DFT results

Q: What does RPBE//rev-vdW-DF2 give for SiH3SiH2SiH2 on CoSi2(111), Si termination, precovered with 3.4 (EtCp) per nm² (surface cell area 1.49 nm²) (remark: the same calculation in rev-vdW-DF2 missed its lab check on clean surfaces; the layer has a lower arrangement that the search missed)?
A: The formation energy relative to SiH4(g) and H2(g) is 1.59 eV.